DFT (r2SCAN) predicts that the Co-Rh-Ir-Be compound Co₄Rh₄IrBe₃ (P4/mmm) has an E(lowest non-FM order) − E(FM) of -7 meV per magnetic atom.